When chromium titanium oxide (Cr2Ti5O13) in P-1 is calculated with r2SCAN+U, the magnetic moment is 0.00 μB/atom.

We ran r²SCAN on Hf2RuGa2 in P4/mbm and found that its magnetic moment is 0.05 μB/atom.